Simulation summary

According to revPBE, a two-dimensional crystal of Ta2Hf6TeSSe14 (remark: doubtful: it includes the strain energy of another functional's geometry) has a mixing enthalpy ΔH_mix with respect to Hf3TaSSe7 and Hf3TaTeSe7 in the same 2D structure of -0.028 meV per atom.
According to r²SCAN, the (110) surface of L10 NiFe in P4/mmm (3.5 Å film) has a workfunction of 4.6 eV.
According to r²SCAN, a Cd3SeTe2(010) slab in Imm2, orthorhombic (6.7 Å film) has an average nearest-neighbor distance of 2.701 Å, a film thickness (nucleus to nucleus) of 4.910 Å and a closest atom–atom distance of 2.637 Å.
According to DFT-LDA, a vanadium aluminum carbide MAX phase(10-10) slab (10.1 Å film) has a workfunction of 4.0 eV.
According to rVV10, the (110) surface of gray tin (tin) (7.0 Å film, hydrogen-capped) has an electron affinity (EA) of 4.2 eV.
At the HSE06@PBE level, Al3Ga2P3As2 in Cm, monoclinic shows a computed band gap of 2.1 eV.
At the GGA-PBE level, Cd4MgSe3Te2 in R3m, rhombohedral (remark: doubtful: it includes the strain energy of another functional's geometry) shows a formation energy of -0.6 eV per atom.
At the GGA-PBEsol level, the (110) surface of Hg2SeTe in Pmc21 (7.8 Å film) shows a surface energy σ of 0.1 J m-2.
At the GGA-PBE level, a neutral sulfur vacancy defect (site 1 of 6) in CdHgS2 in Cm, monoclinic (36-atom cell) shows an average outward displacement of the defect's nearest neighbors of -0.093 Å and a maximum displacement of a host atom from its unrelaxed position of 0.751 Å.
According to r²SCAN, neutral silicon on the titanium site (site 2 of 3) in Ti3TaSi4 in Pmmm, orthorhombic (32-atom cell) has an average outward displacement of the defect's nearest neighbors of 0.039 Å and a maximum displacement of a host atom from its unrelaxed position of 0.304 Å.
According to MACE-MPA-0 (machine-learned potential), Cd2Zn2SSeTe2 in Pmm2, orthorhombic has an isotropic aggregate VS of 1.815 km s⁻¹ and a Debye temperature ΘD from the average sound velocity of 197.6 K.
At the GGA-PBEsol level, bcc tungsten shows a density of states within about 0.4 eV of the Fermi energy of 0.487 states/eV per atom.
At the HSE level, a two-dimensional crystal of GST124 in R3m, rhombohedral (1 layer) shows a computed direct band gap of 0.738 eV.
According to GGA-PBE, NiPdGeSi in Pmn2_1, orthorhombic (remark: without LO-TO splitting) has a highest phonon wavenumber at q = 0 (without LO–TO splitting) of 327 cm-1.
At the GGA-PBEsol level, SnPbSSe in Cm, monoclinic shows a volume per atom of 26 A^3/atom.
At the r²SCAN level, a neutral C vacancy in 2H-SiC in P63mc (under +1.5% of biaxial strain in the (0001) plane, 36-atom cell, C-rich) (remark: doubtful: it includes the strain energy of another functional's geometry) shows a defect formation energy of 5.4 eV.
At the r²SCAN level, copper at the zinc position in ZnMgGeO4 in Imma, orthorhombic (1 in 4) shows a cell length a of 5.845 Å, a length of lattice vector b of 5.948 Å, a c of 8.198 Å, an average of the 6 shortest interatomic distances from the doping site of 2.082 Å and a relative change in volume per atom of -0.156 %.
At the GGA-PBEsol level, a NiPtSi2(010) slab in Pmc2_1, orthorhombic (11.7 Å film) shows an electronic DOS g(EF) of 0.571 states/eV per atom.
At the GGA-PBEsol level, AlGaNP in Cm, monoclinic shows a cell length a of 12.81 Å, a length of lattice vector b of 3.485 Å, a c of 6.041 Å, a ρ_calc of 3.930 g/cm3, an average nearest-neighbor distance of 2.054 Å and an angle β between the conventional lattice vectors a and c of 117.4 degrees.
According to RPBE, bismuth at the tin position in Li4Mg2SiSn in Cmm2, orthorhombic (1 in 4) has a computed gap between the highest occupied and lowest unoccupied levels of 0.000 eV.
As measured, GaSb (F-43m) has a work function of 4 eV (single crystal, (100) face, p-type). At the GGA-PBE level, a gallium antimonide(100) slab in I-4m2, tetragonal (13.9 Å film) shows a workfunction of 4.2 eV.
At the DFT-LDA level, a two-dimensional crystal of SnZrSTeSe2 shows a density of states within about 0.4 eV of the Fermi energy of 0.244 states/eV per atom and a mixing enthalpy ΔH_mix with respect to ZrSnSSe3 and ZrSnSTe3 in the same 2D structure of -17.20 meV per atom.
At the GGA-PBE level, magnesium metasilicate in C2/m, monoclinic shows an effective mass of electrons of 0.38 m0.
According to GGA-PBEsol, phosphorus at the oxygen position (site 1 of 2) in SnSiO4 in C222_1, orthorhombic (6.25% P) has a cell length a of 7.394 Å, a length of lattice vector b of 7.409 Å, a c of 7.507 Å, a mean separation between the doped site and its nearest neighbour (NN) of 2.244 Å and a relative change in volume per atom of 5.255 %.
According to DFT-LDA, a LaSO(110) slab in Cmce, orthorhombic (8.0 Å film) (remark: doubtful: it includes the strain energy of another functional's geometry) has a surface energy σ of 1.2 J m-2.
According to EAM (force field), a L10 PtPd(110) slab (17.5 Å film) has a surface energy σ of 2.0 J m-2.
According to DFT-LDA, a MoTi(010) slab in Cmmm, orthorhombic (18.4 Å film) has a surface energy σ of 2.5 J m-2.
According to DFT-LDA, Nb substituting for Hf (site 2 of 3) in Hf3ZrS7Se in P1 (1 in 6) (remark: doubtful: the moment doesn't fit the electron count, so bands are partly filled on this k-mesh) has a total spin magnetic moment of the cell of 0.659 μ_B and a largest single-site spin moment (m_max) of 0.310 μ_B.
According to PET-OMat-S (machine-learned potential), cadmium at the lithium position (3-fold site) in SnCaLi in P-6m2, hexagonal (1 in 12) has a ΔE_sub of -0.1 eV.
According to GGA-PBE, a neutral oxygen vacancy defect (next to 1 V) in Mo2NbVO10 in P4mm, tetragonal (28-atom cell) has an average outward displacement of the defect's nearest neighbors of 0.816 Å and a maximum displacement of a host atom from its unrelaxed position of 0.816 Å.
At the GGA-PBEsol level, a Pt3Nd(111) slab in Pm-3m, cubic (4.7 Å film) shows a largest single-site spin moment (m_max) of 2.925 μ_B.
According to r²SCAN, silicon at the aluminum position in Al2CuRu in P4/mmm, tetragonal (1 in 16) has a cell length a of 4.149 Å, a c of 3.014 Å, an average of the 8 shortest interatomic distances from the doping site of 2.519 Å and a relative change in volume per atom of -0.429 %.